Simulation summary

r²SCAN+rVV10 predicts that NaCaPuBr6 [P-31c] has a heat of formation of -2.01 eV atom⁻¹.

r²SCAN+rVV10 predicts that monoclinic PuBaCl4 [C2/c] has a heat of formation of -2.69 eV atom⁻¹.

r²SCAN+U+rVV10 gives trigonal Mn2SrKBr8 [P-3] a heat of formation of -1.43 eV atom⁻¹.

r²SCAN predicts that ScSbO4 [P21/c] has a heat of formation of -2.56 eV atom⁻¹.

r²SCAN gives monoclinic Ag5LaBa2O6 [C2/m] a heat of formation of -1.52 eV atom⁻¹.

r²SCAN predicts that orthorhombic Zr2YbF11 [Ibam] has a heat of formation of -4.06 eV atom⁻¹.

r²SCAN gives tetragonal AuZr4As [P4/mcc] a heat of formation of -0.69 eV atom⁻¹.

r²SCAN predicts that orthorhombic Cu5Pt6Fe [Immm] has a heat of formation of -0.22 eV atom⁻¹.

r²SCAN+rVV10 gives monoclinic K2Rb3As4 [C2/m] a heat of formation of -0.57 eV atom⁻¹.

r²SCAN+U gives monoclinic SnMn3O6 [Pc] a heat of formation of -1.95 eV atom⁻¹.

r²SCAN gives Fr3GaF6 [Fm-3m] a heat of formation of -2.98 eV atom⁻¹.

r²SCAN gives monoclinic TcMgCeN3 [P2_1/m] a heat of formation of -0.96 eV atom⁻¹.

r²SCAN predicts that tetragonal AlIr2Sc [P4/mmm] has a heat of formation of -1.07 eV atom⁻¹.

r²SCAN+rVV10 predicts that rhombohedral Zr2PTe2 [R-3m] has a heat of formation of -1.29 eV atom⁻¹.

r²SCAN gives monoclinic Zn2NiSi2 [C2/m] a heat of formation of -0.10 eV atom⁻¹.

r²SCAN+rVV10 predicts that La4RuTe3 [P2/c] has a heat of formation of -1.43 eV atom⁻¹.